Hf3ZrS2Se6, neutral Hf vacancy (site 3 of 3) in a sheet, 36-atom cell, from the pure elements; r²SCAN; formation energy: 6.89 eV
Sc4SbS3 (P63/mmc, no. 194), As at the Sb position, 1 in 6; r²SCAN; density of states within about 0.4 eV of the Fermi level: 0.454 states/eV per atom
YWO4 (Cmmm), (010) surface, 13.8 Å film; LDA; density of states within about 0.2 eV of the Fermi level: 0.527 states/eV per atom
ordered Ga0.875Al0.125As0.875Sb0.125 (R3m, no. 160), neutral Ga-on-As antisite (site 5 of 7), 48-atom cell, from the pure elements; r²SCAN; formation energy: 2.23 eV
Sc2TiB6 (P6/mmm, no. 191); TM; calculated band gap: 0.00 eV
Y2MnS4 (Cmc21); HISS (remark: not the ground state); calculated widest gap near the Fermi level: 2.055 eV; calculated gap between filled and empty levels: 2.055 eV; largest spin moment on one atom: 4.591 μB
Rb3TlTa2S2Br10 (Pmm2, no. 25); PET-MAD-S 1.6 (machine-learned potential); volume: 31.9 Å³ per atom
SrLa2SnO6 (P21/c, no. 14), (0 0 1) face, 12.0 Å film; N12; electron affinity: 2.76 eV